Computed values

PBEsol+DMFT predicts that Mn3FeSi4 (space group R3) has a highest long-lived on-site d-electron moment in the paramagnetic (PM) phase of 0.708 μB and a largest instantaneous d-shell moment m<sub>inst</sub> of 1.991 μB.
DFT-r2SCAN gives a neutral Se interstitial in RbAg3Se2 (space group C2/m) (36-atom cell) a calculated largest energy gap near the Fermi level of 0.697 eV and a calculated occupied-unoccupied gap of 0.697 eV.
DFT-PBEsol gives Al-site Ni (10-fold site) in Zr<sub>2</sub>Al<sub>3</sub> (space group Fdd2) (1/18 substitution) a density of states within about 0.4 eV of the Fermi energy of 0.644 states/eV per atom.
SevenNet-0 (machine-learned potential) predicts that the (100) surface of NaAuO2 (space group Cmcm) (3.6 Å film) has a surface energy per unit area of 0.16 J/m2.
DFT-PBEsol gives W<sub>5</sub>MoAlNi (space group Pmm2) a B<sub>0</sub> of 279 GPa.
DFT-PBEsol predicts that a β-RbCrCl<sub>3</sub>(1 0 0) slab (thickness t = 12.0 Å) (remark: not the ground state) has a magnetic moment of 0.80 μB per atom.
DFT-PBEsol gives Ca<sub>4</sub>Co<sub>4</sub>SiGeN<sub>2</sub> (space group C2/m) a density of states within about 0.4 eV of the Fermi energy of 0.524 states/eV per atom and an excess enthalpy over a mechanical mixture of Immm Ca<sub>2</sub>Co<sub>2</sub>GeN and Immm Ca<sub>2</sub>Co<sub>2</sub>SiN of -0.185 meV per atom.
vdW-DF2 predicts that Pd-site Cu (13-fold site) in Pd<sub>3</sub>B (space group Pnma) (1/24 substitution) has a density of states within about 0.4 eV of the Fermi energy of 0.379 states/eV per atom.
DFT-HSE06 gives In4BiSb3 (space group I4mm) a density of states within about 0.4 eV of the Fermi energy of 0.274 states/eV per atom.
DFT-r2SCAN predicts that a neutral Ga vacancy (site 2 of 5) in ordered Ga<sub>0.875</sub>Al<sub>0.125</sub>Sb (space group Pmm2) (supercell size: 32 atoms) has a mean radial shift ⟨Δr⟩ of the defect's first neighbours (negative if inward) of -0.232 Å and a maximum displacement of a host atom from its unrelaxed position of 0.260 Å.
DFT-PBEsol predicts that an Y<sub>3</sub>Au<sub>2</sub>Ga(1 1 0) slab (space group P4/mmm) (thickness t = 5.0 Å) has a calculated band-gap energy of 0.00 eV.
DFT-r2SCAN gives YScNb3C4 (space group Cm) a density of states within about 0.4 eV of the Fermi energy of 0.322 states/eV per atom and an excess enthalpy over a mechanical mixture of C2/m Sc<sub>2</sub>Nb<sub>3</sub>C<sub>4</sub> and C2/m Y<sub>2</sub>Nb<sub>3</sub>C<sub>4</sub> of 11.26 meV per atom.
DFT-PBEsol gives Br substituting for Se in Bi3Te2Se2 (space group C2/m) (25% Br) a unit-cell edge length a of 14.09 Å, a b-axis length of 4.487 Å, a lattice parameter c of 7.273 Å, an average of the 5 shortest interatomic distances from the doping site of 3.160 Å and a relative change in volume per atom of 1.608 %.
DFT-HSE06 predicts that neutral interstitial H in Ga<sub>6</sub>Al<sub>2</sub>N<sub>5</sub>As<sub>3</sub> (space group P1) (supercell size: 32 atoms) has a density of states within about 0.4 eV of the Fermi energy of 0.081 states/eV per atom.
DFT-HSE06 gives a MgWRh<sub>2</sub>(1 1 0) slab (space group P4/mmm) (thickness t = 6.1 Å) a density of states within about 0.2 eV of the Fermi energy of 0.357 states/eV per atom.
TPSS predicts that Nb<sub>2</sub>TiGe<sub>2</sub> (space group P4/mbm) has a density of states within about 0.4 eV of the Fermi energy of 0.423 states/eV per atom.